{"compound": "Ba(IO3)2", "space_group": "C2/c", "method": "r²SCAN", "elastic stiffness C44 [GPa]": 19.6, "elastic stiffness C55 [GPa]": 16.2, "elastic stiffness C66 [GPa]": 23.0, "elastic stiffness C15 [GPa]": 4.5, "elastic stiffness C25 [GPa]": -4.8, "elastic stiffness C35 [GPa]": 9.5}